According to r²SCAN+rVV10, an anatase cell of 16 TiO₂ units with 1 Nd and 1 Ta occupying Ti positions (lowest in energy of the arrangements tried, cell shape and volume relaxed, space group P1) (remark: not checked against measurements) has a shortest lattice constant of 3.782 Å, a middle lattice constant of 3.808 Å, a longest lattice constant of 9.921 Å, a volume per formula unit of 35.71 Å³ and a largest displacement from an ideal site of 0.72 Å.
At the r²SCAN+rVV10 level, the alpha-PbO₂-type polymorph of TiO₂ with 2 yttrium and 1 molybdenum co-substituted for titanium in every 16 formula units (lowest in energy of the arrangements tried, cell shape and volume relaxed, space group P1) (remark: not checked against measurements; the α-PbO2-type cell is partly reconstructed; the α-PbO2-type cell's phonons weren't tested) shows a shortest lattice constant of 4.630 Å, a middle lattice constant of 4.986 Å, a longest lattice constant of 5.536 Å, a volume per formula unit of 31.93 Å³ and a largest displacement from an ideal site of 0.53 Å.